DFT results

## NbMo2SSe5 (Cm)
r2SCAN+D3(BJ) results
volume: 20.4 Å³/atom